DFT results

We ran rev-vdW-DF2//r²SCAN+rVV10 on the reaction N2H4 → NHNH2* + H* (dissociative adsorption) on bare Ge(100), with buckled dimers (p(2×2)) (1.28 nm² cell) (remark: r2SCAN+rVV10 missed its lab check on barriers) and found that its ΔE‡ (from the adsorbed state) is 1.17 eV, its saddle-point energy relative to the separated reactants is -0.01 eV and its activation energy of the reverse reaction is 0.68 eV.
When the reaction N-H* + Ni(acac)2 → N-Ni(acac)* + Hacac (first ligand exchange) on β-Si₃N₄(0001) terminated with 6.0 NH₂ and 6.0 NH groups per nm² (1.50 nm² cell) is calculated with HSE06-D3(BJ)//r²SCAN+rVV10 (remark: r2SCAN+rVV10 missed its lab check on barriers; a spin crossing wasn't calculated), the ΔE‡ (from the adsorbed state) is 1.86 eV, the saddle-point energy relative to the separated reactants is 0.25 eV and the ΔE‡_rev (adsorbed products) is 0.45 eV.
We ran HSE06-D3(BJ)//r²SCAN+rVV10 on the ligand transfer O* + GeF4 → O-GeF3* + F*, which hands F to a top Si atom (originally bonded to 4 O) on amorphous SiO₂ with 1.4 free OH per nm² (1.45 nm² cell) (remark: not checked against measurements; a higher saddle may lie on the way; one patch of a glass that a learned potential made; the saddle covers only a later part of the step; the site is in a strained three-membered ring; the surface is metastable, as it has a lower form) and found that its barrier height measured from the adsorbed state is 0.55 eV, its transition-state energy vs. reactants at infinite separation is 0.05 eV and its overall barrier height, max(Ej − Ei) for state j after state i is 0.55 eV.
When the reaction Si-N + HBr → Si-Br + H-N of one molecule with one Si-N bond in glassy Hf₂Si₂O₅N₂ (at one 1.75 Å bond picked for a low transition state and as typical, with the attacked Si bonded to 2 O and 2 N, and the leaving N to 3 Si at angles of 110° and 120° to the bond) is calculated with r²SCAN+rVV10 (remark: barely checked against measurements; a learned potential made the glass; other bonds change too; probably about 0.2 eV too low, to judge by coupled cluster on molecules; the search is unsure in glasses with a metal; includes the molecule's move from another atom, where it may react more easily; the attacked bond doesn't fully break; a higher saddle may lie on the way), the barrier height from the molecule's lowest-energy configuration adjacent to the bond is 0.41 eV.
When the reaction Si-H* + Sn(NMe2)4 → Si-Sn(NMe2)3* + HNMe2 (ligand exchange on a hydrogen-ended surface) on Si0.5Ge0.5(100)-(2×1), with one H on each dimer atom (1.22 nm² cell) is calculated with rev-vdW-DF2//r²SCAN+rVV10 (remark: not checked against measurements; one random arrangement of the alloy; the saddle may be that of another motion), the ΔE‡ (from the adsorbed state) is 0.38 eV, the saddle-point energy relative to the separated reactants is -0.21 eV and the ΔE‡_rev (adsorbed products) is 0.50 eV.
We ran HSE06-D3(BJ)//r²SCAN+rVV10 on the etch step (*O)SiF3 + H2O(g) → *OH + SiF3(OH)(g) (H2O breaking the last Si-O back bond; once the site has reacted with 2 HF; the site also has a dative bond to *NH2) on a-Si₂N₂O (1.7 NH₂ nm⁻², 3.4 OH nm⁻², 3.4 NH nm⁻²) (at the Si that starts bonded to F at 1.64, F at 1.64, F at 1.67, N at 1.74 and O at 1.77 Å, whose 1.77 Å bond breaks, 1.18 nm² cell) (remark: r2SCAN+rVV10 missed its lab check on barriers; a higher saddle may lie on the way; its edge-sharing tetrahedra may be unusually reactive; one patch of a glass that a learned potential made; one site of one small amorphous model; other bonds change too; the reference surface relaxed to a lower form; the surface is metastable, as it has a lower form) and found that its barrier height ΔE‡ above the adsorbed pre-reaction complex is 1.76 eV, its relative TS energy (separated reactants = 0) is 1.23 eV and its reverse activation barrier measured from an intermediate state is 1.87 eV.
When the etch step (*C)3CH + HF(g) → (*C)2CHF + *CH (HF breaking the C-C back bond) on diamond(111) with one H on each top C atom (0.88 nm² cell) is calculated with HSE06-D3(BJ)//r²SCAN+rVV10 with a ωB97M-V cluster correction (remark: r2SCAN+rVV10 missed its lab check on barriers), the barrier height ΔE‡ above the adsorbed pre-reaction complex is 5.76 eV, the relative TS energy (separated reactants = 0) is 5.66 eV and the reverse barrier height is 0.61 eV.
We ran RPBE//r²SCAN+rVV10 on the etch step (*Si)Si(OH)3 + H2O2(g) → *Si(OH) + Si(OH)4(g) (H2O2 breaking the last Si-Si back bond; once the site has reacted with 2 H2O) on hydrogen-terminated silicon (110) with one Si-H bond per top-layer atom (1.25 nm² cell) (remark: r2SCAN+rVV10 missed its lab check on barriers; a lower path may exist) and found that its barrier height ΔE‡ above the adsorbed pre-reaction complex is 1.38 eV and its relative TS energy (separated reactants = 0) is 1.22 eV.
We ran ωB97M-V//r²SCAN+rVV10 on the reaction O-H* + SiH3(NiPr2) → O-SiH3* + HNiPr2 (first ligand exchange) on La₂O₃ (0001) (hexagonal, hydroxylated, 10.0 OH/nm²) (1.20 nm² cell) (remark: r2SCAN+rVV10 missed its lab check on barriers; a higher saddle may lie on the way) and found that its ΔE‡ (from the adsorbed state) is 0.29 eV, its saddle-point energy relative to the separated reactants is -0.48 eV, its ΔE‡_rev (adsorbed products) is 1.08 eV and its max(Ej − Ei) over all states i and later states j of the reaction path, including the desorbed state is 0.43 eV.
We ran rev-vdW-DF2//r²SCAN+rVV10 on the reaction CH3* + H* → CH4(g) (recombinative desorption) at two bonded surface atoms (In-CH3 and N-H) on otherwise uncovered (11-20) surface of InN (1.40 nm² cell) (remark: r2SCAN+rVV10 missed its lab check on barriers; a higher saddle may lie on the way; the saddle covers only a later part of the step; the surface rearranged as it relaxed) and found that its reaction barrier is 1.58 eV.
When the reaction Ga-O + NH3 → Ga-NH2 + H-O of one molecule with one Ga-O bond in glassy InGaZnO₄ (at one 2 Å bond picked for a low transition state, with the attacked Ga bonded to 5 O, and the leaving O to 2 Ga and 2 In at angles of 93°, 100° and 121° to the bond) is calculated with r²SCAN+rVV10 (remark: barely checked against measurements; a learned potential made the glass; other bonds change too; probably about 0.2 eV too low, to judge by coupled cluster on molecules; the search is unsure in glasses with a metal; includes the molecule's move from another atom, where it may react more easily; the attacked bond doesn't fully break), the barrier height from the molecule's lowest-energy configuration adjacent to the bond is 1.13 eV.
We ran RPBE//r²SCAN+rVV10 on the reaction O-H* + VOCl3 → O-VOCl2* + HCl (first ligand exchange) on hydroxylated monoclinic HfO₂(-111) surface with terminal and bridging OH densities of 2.3 and 2.3 nm⁻², respectively (1.31 nm² cell) (remark: r2SCAN+rVV10 missed its lab check on barriers; a lower path may exist; the products lie above the transition state; the saddle covers only part of the step; the saddle may be that of another motion) and found that its ΔE‡ (from the start of the path) is -0.07 eV and its saddle-point energy relative to the separated reactants is -0.04 eV.
When the reaction O-H* + O-Ta(NMe2)4* → (O)2Ta(NMe2)3* + HNMe2 (later ligand exchange; following O-H* + Ta(NMe2)5 → O-Ta(NMe2)4* + HNMe2; the grafted Ta is bonded to one O and one OH of the surface) on amorphous Ta₂O₅ with 4.7 OH/nm² (1.27 nm² cell) is calculated with RPBE//r²SCAN+rVV10 (remark: r2SCAN+rVV10 missed its lab check on barriers; one patch of a glass that a learned potential made), the ΔE‡ (from the start of the path) is 0.01 eV, the ΔE‡_rev (adsorbed products) is 0.92 eV and the max(Ej − Ei) over all states i and later states j of the reaction path, including the desorbed state is 0.01 eV.
When the ligand transfer F* + SiH2Cl2 → Cl* + SiH2FCl, which hands Cl to a top Li atom (originally bonded to 5 F) on LiF (100) (1.18 nm² cell) is calculated with RPBE//r²SCAN+rVV10 (remark: r2SCAN+rVV10 missed its lab check on barriers; a higher saddle may lie on the way; a lower path may exist; the saddle may be that of another motion), the barrier height measured from the adsorbed state is 1.08 eV, the transition-state energy vs. reactants at infinite separation is 1.28 eV, the barrier for the reverse step, starting from the adsorbed products is 1.04 eV and the largest cumulative energy rise from any state to a later one on the reaction and desorption pathway is 1.28 eV.
We ran r²SCAN+rVV10 on the reaction BCl3 → BCl2* + Cl* (dissociative adsorption) on pristine TiN(100) surface (1.16 nm² cell) (remark: this method missed its lab check on barriers) and found that its ΔE‡ (from the adsorbed state) is 0.12 eV, its saddle-point energy relative to the separated reactants is -2.31 eV, its activation energy of the reverse reaction is 0.07 eV and its overall kinetic barrier (largest cumulative energy climb between any state and a later one) is 0.12 eV.
When the reaction O-H* + GaMe2(OiPr) → O-GaMe(OiPr)* + CH4 (first ligand exchange) on hydroxylated β-Ga₂O₃(010) surface (5.8 terminal OH nm⁻², 5.8 bridging OH nm⁻²) (1.37 nm² cell) is calculated with RPBE//r²SCAN+rVV10 (remark: r2SCAN+rVV10 missed its lab check on barriers; a higher saddle may lie on the way; other bonds change too), the ΔE‡ (from the adsorbed state) is 1.76 eV, the saddle-point energy relative to the separated reactants is 1.81 eV, the ΔE‡_rev (adsorbed products) is 2.64 eV and the max(Ej − Ei) over all states i and later states j of the reaction path, including the desorbed state is 1.81 eV.